{"compound": "Hf3ZrNb2N6", "space_group": "P-6m2", "method": "PBEsol", "lowest zone-centre optic mode frequency (negative when imaginary) [cm^-1]": 68.70, "basal-plane resistivity due to electron-phonon scattering at 300 K [μΩ cm]": 63.21, "c-axis electron-phonon resistivity at 300 K [μΩ cm]": 21.07, "λ_e-ph": 0.443, "electronic mean free path at T = 300 K [nm]": 4.235}
{"compound": "D019 Fe3Ga", "system": "+1.6% uniaxial strain along [0001], other dimensions held", "method": "PBEsol", "lowest zone-centre optic mode frequency (negative when imaginary) [cm^-1]": 138.6}